Calculated properties

orthorhombic IrF$_4$ (space group No. 64); r²SCAN+rVV10; magnitude of the Ir spin magnetic moment with spin-orbit coupling: 0.14 μB; total spin moment (SOC included): 0.28 μB per formula unit
monoclinic K$_2$TlNp$_2$O$_7$ (space group No. 9); DFT-r2SCAN; atomic volume: 17.0 Å^3/atom
MgCdS2 (space group Cm); DFT-r2SCAN; square root of the a-axis mean-square displacement of S at 298 K: 0.112 Å; u$_{rms}$(S) along b at 298 K: 0.113 Å; square root of the c-axis mean-square displacement (MSD) of S at 298 K: 0.114 Å
orthorhombic La$_3$Ir$_2$Ga$_2$ (space group No. 57); DFT-r2SCAN; principal EFG component V$_{zz}$ at the Ir site: 39.7 ×10²¹ V/m²; Ir quadrupolar asymmetry parameter η$_Q$: 0.26; magnitude of the Ir quadrupole coupling constant: 784 MHz; highest pure quadrupole resonance frequency of iridium: 396 MHz
rhombohedral Sr$_3$SF$_3$ (space group No. 148); r²SCAN shifted to the HSE06 gap; direct-transition absorption coefficient α(589 nm): 24 per μm
Ni14IrSn (space group Amm2), 193Ir Mössbauer spectrum; DFT-r2SCAN; Ir quadrupole splitting: 1.00 mm/s; principal EFG component V$_{zz}$ at the Ir site: 5.73 ×10²¹ V/m²; Ir quadrupolar asymmetry parameter η$_Q$: 0.91
Rh4IrPt4 (space group I4/mmm); DFT-r2SCAN; principal EFG component V$_{zz}$ at the Ir site: 0.75 ×10²¹ V/m²; Ir quadrupolar asymmetry parameter η$_Q$: 0.00; magnitude of the Ir quadrupole coupling constant: 14.9 MHz; highest pure quadrupole resonance frequency of iridium: 7.43 MHz
monoclinic Ba$_2$Bi$_2$O$_2$Te$_3$ (space group No. 12); r²SCAN shifted to the HSE06 gap+SOC; calculated absorption onset energy minus bandgap: 0.06 eV; direct-transition absorption coefficient α(589 nm): 43 per μm
orthorhombic Sr$_2$CoFeO$_6$ (space group No. 65); DFT-r2SCAN; Curie temperature: 591 K; mean-field transition temperature T$_{MF}$: 1020 K; T$_{CW}$: 1010 K
tetragonal BaAu$_4$Al$_4$ (space group No. 137); DFT-r2SCAN; principal EFG component V$_{zz}$ at the Au site: -16.7 ×10²¹ V/m²; Au quadrupolar asymmetry parameter η$_Q$: 0.01
KAg2NpCl8 (space group P-1); r²SCAN+rVV10 shifted to the HSE06 gap; ideal PCE at 0.5 μm absorber thickness (direct transitions only): 1.6 %
trigonal TlLaSnBr$_6$ (space group No. 163); r²SCAN shifted to the HSE06 gap+SOC; calculated absorption onset energy minus bandgap: 0.19 eV; ideal PCE at 0.5 μm absorber thickness (direct transitions only): 0.2 %
Bi3InO6 (space group R-3), interstitial Bi, in the growth that favours it most; r²SCAN with HSE06 band edges (remark: further charges may be stable); defect formation energy at the valence band maximum (q = +2): -0.48 eV; defect formation energy at the valence band maximum (q = +1): 1.34 eV
Ca2CoIr3 (space group R-3m); DFT-r2SCAN; Pugh's ductility index (B/G): 2.89
orthorhombic UPt (space group No. 63); DFT-r2SCAN; principal EFG component V$_{zz}$ at the Pt site: 12.9 ×10²¹ V/m²; Pt quadrupolar asymmetry parameter η$_Q$: 0.05
rhombohedral PtS$_2$ (space group No. 166), As incorporated on the S sublattice ($\mathrm{As_{S}}$); DD-RSH-CAM; charge-state transition level (0/1−) referenced to the VBM: 0.75 eV; charge-state transition level (0/1−) under the CBM: 1.39 eV